Computed values

According to DFT (PBE), NaKH2S2 (Pccm) has a density of 1.427 g/cm³, a mean distance to the nearest neighbour of 1.914 Å, a lattice constant a of 4.867 Å, a lattice constant b of 7.655 Å, a lattice constant c of 8.006 Å and a mean distance from the K site to its 8 nearest neighbours of 3.278 Å.
According to DFT (PBEsol), Y2Al3BN6 (Cm) has a density of 4.202 g/cm³, a mean distance to the nearest neighbour of 1.839 Å, a lattice constant a of 11.95 Å, a lattice constant b of 3.251 Å, a lattice constant c of 7.340 Å and a β of the conventional cell of 101.5 °.